Calculated properties

| Formula | System | Theory | Remark | Energy gained by binding H, relative to interstitial H 4.8 Å into GaN, for EF at the GaN valence-band edge [eV] |
|---|---|---|---|---|
| H-decorated V_N near the interface between SiO2 and the polar GaN surfaces | at a depth of 5.9 Å in GaN, measured from interface 2 between its N face (000-1) and SiO2 | hybrid DFT (HSE06) | one site in one model; an unsure charge correction; the passivant doesn't stay bonded at the defect; its depth differs with its charge; not checked against measurements | 0.28 |